Computed values

the gas-phase reaction Sn(iPr)(NMe2)3 + HF → SnF(NMe2)3 + C3H8 was studied in transition-state theory on ωB97M-V//PBE0-D3(BJ) (remark: not checked against measurements; the barrier from the reactants' complex may be much higher), where its decadic logarithm of the rate per molecule (s⁻¹) at T = 200 °C with 100 Pa of the co-reactant equals -7.5, its decadic logarithm of the rate per molecule (s⁻¹) at T = 300 °C with 100 Pa of the co-reactant equals -5.7 and its decadic logarithm of the rate per molecule (s⁻¹) at T = 400 °C with 100 Pa of the co-reactant equals -4.4.